Calculated properties

crystal & method & computed maximum gap around the Fermi energy [eV] & computed energy separation between the highest filled and lowest empty states [eV] \\
\hline
calcite-type scandium borate & GGA-PBE & 4.167 & 4.167 \\